When the Hf4N (01-11) surface (P-3m1, #164) is calculated with r2SCAN, the surface energy is 1.94 J/m².

When the Zr15WO9N16 (-311) surface (P1, #1) is calculated with r2SCAN (remark: may be polar), the surface energy is 1.46 J/m².

When Cu11Hg6ZnSn5BTe24 (P1, #1) is calculated with HSEsol, the volume is 28.6 Å³ per atom.

When LaAg2GaS4 (I222, #23) is calculated with r2SCAN, the electronic permittivity by r2SCAN is 7.73.

When chalcopyrite BeSiAs2 is calculated with HSE06+D3, the formation energy is -0.28 eV per atom.

When the (001) surface of TaNi4PtTe2 (I4/mmm) (no spin) is calculated with r2SCAN, the surface energy is 0.09 J/m².

We ran r2SCAN on ε-Cu15Si4 and found that its bulk modulus is 164 GPa.

When Al47PbSi16 (I4/mmm) is calculated with PBEsol, the density is 3.14 g/cm³, the energy above competing phases is 103 meV/atom and the states at Fermi level is 0.39 per eV per atom.

When NaAgAl2F8 (Amm2, #38) is calculated with r2SCAN, the bulk modulus is 76 GPa.

We ran HSE06 on NaNbMo3Se6S2 (P63/mmc, #194) and found that its theoretical least direct gap is 1.78 eV and its theoretical band gap with spin-orbit coupling is 1.67 eV.

We ran r2SCAN on the CrTiN2 (10-17) surface (R-3m, #166) and found that its work function is 3.54 eV.

We ran the study of a defect (r²SCAN+rVV10, against HSE06's band edges) on the hydrogen interstitial in Te2S (C2, #5) and found that its defect's formation energy in mid-gap, under the growth that favours it is 1.25 eV.

We ran r2SCAN on alpha′-NaV2O5 and found that its shear modulus is 39 GPa and its Young's modulus is 95 GPa.

We ran PBEsol on ScZr3Si4Te4 (P4mm, #99) and found that its volume is 20.4 Å³ per atom.

When Ba4BiSc2O6 (I4/mmm) is calculated with r2SCAN, the bulk modulus is 73 GPa.

When the Pt4CuAl (131) surface (Cmmm, #65) is calculated with PBEsol, the work function is 5.41 eV.